Computed values

At the DFT-LDA level, PbSnSe2 (space group R-3m, no. 166) (remark: doubtful: it includes the strain energy of another functional's geometry) shows an E_form of -0.48 eV atom⁻¹.
According to r2SCAN meta-GGA, the (100) surface plane of ZrCoPt2 (space group I4/mmm, no. 139) (slab thickness = 3.9 Å) has a theoretical band gap of 0.00 eV.